DFT results

Formula  Symmetry  System  Functional  Remark  Result  experiment
Se  Pmma, no. 51  -  revPBE+SOC  -  near-Fermi-level density of states (DOS, window half-width ≈ 0.4 eV) 0.493 states/eV per atom  -
L10 FePd  -  spin-paired calculation  PBEsol  -  near-Fermi-level density of states (DOS, window half-width ≈ 0.4 eV) 2.188 states/eV per atom  -
WIr3O8  C2/m, no. 12  (100) biaxial strain, ε∥ = +1.5%, ε⊥ = 0  PBEsol  -  near-Fermi-level density of states (DOS, window half-width ≈ 0.4 eV) 0.428 states/eV per atom  -
Ta6MnCoC8  C2/m  -  PBEsol  -  near-Fermi-level density of states (DOS, window half-width ≈ 0.4 eV) 0.478 states/eV per atom  -
half-Heusler MnPdSb  -  magnetic ordering: ferromagnetic  AM05  -  near-Fermi-level density of states (DOS, window half-width ≈ 0.4 eV) 0.308 states/eV per atom; degree of spin polarisation around EF 45.70 %; maximum atom-resolved spin moment 4.136 μ_B  MnPdSb (half-Heusler, F-43m): ordered moment 3.95 μB (for Mn, spin moment only, XMCD sum rules)
TaTe2  Pnma, no. 62  -  r²SCAN  -  near-Fermi-level density of states (DOS, window half-width ≈ 0.4 eV) 0.495 states/eV per atom  -
ordered PbS0.5Se0.5Te  C2/m, no. 12  lattice parameters set to Sn2SSeTe2 values  PBE  -  near-Fermi-level density of states (DOS, window half-width ≈ 0.4 eV) 0.662 states/eV per atom  -
Hf3TiW8  R3m  +1.6% uniaxial strain along [0001]  PBEsol  -  near-Fermi-level density of states (DOS, window half-width ≈ 0.4 eV) 0.480 states/eV per atom; energy difference ΔE with respect to the unstrained lattice 3.946 meV per atom; stress along the uniaxial loading direction (positive for tension) 4.509 GPa  -
MoTe2  P21/m  -0.8% biaxial strain in the (001) plane  PBE+D3(BJ)  -  near-Fermi-level density of states (DOS, window half-width ≈ 0.4 eV) 0.363 states/eV per atom; energy difference ΔE with respect to the unstrained lattice 1.586 meV per atom; average in-plane stress (σxx + σyy)/2 (tensile > 0) -1.243 GPa  -
TaTi2VO8  Pmmm  -  SCAN  -  near-Fermi-level density of states (DOS, window half-width ≈ 0.4 eV) 0.264 states/eV per atom; degree of spin polarisation around EF 65.43 %; maximum atom-resolved spin moment 1.592 μ_B  -
Ni8GeSi7  Pm  -  PBEsol  -  near-Fermi-level density of states (DOS, window half-width ≈ 0.4 eV) 0.273 states/eV per atom  -
Lu2Bi2AsCl  P3m1, no. 156  external pressure of 3 GPa  LDA+SOC  -  near-Fermi-level density of states (DOS, window half-width ≈ 0.4 eV) 0.656 states/eV per atom  -
NbMo3S8  P-6m2, no. 187  -  WC  -  near-Fermi-level density of states (DOS, window half-width ≈ 0.4 eV) 0.191 states/eV per atom  -
NiPdRh4S8  F-43m, no. 216  biaxial ε∥ = -1.2%, (001) plane  PBE  -  near-Fermi-level density of states (DOS, window half-width ≈ 0.4 eV) 0.613 states/eV per atom; energy difference ΔE with respect to the unstrained lattice 2.568 meV per atom; average in-plane stress (σxx + σyy)/2 (tensile > 0) -1.852 GPa  -
CoFe4  P-1  on the lattice of CoCu4  PBEsol  doubtful  near-Fermi-level density of states (DOS, window half-width ≈ 0.4 eV) 1.683 states/eV per atom; degree of spin polarisation around EF 6.27 %; maximum atom-resolved spin moment 1.971 μ_B  -
Ni6AuCu2Sn3  P-3m1, no. 164  biaxial ε∥ = +1%, (0001) plane  PW91  -  near-Fermi-level density of states (DOS, window half-width ≈ 0.4 eV) 0.552 states/eV per atom  -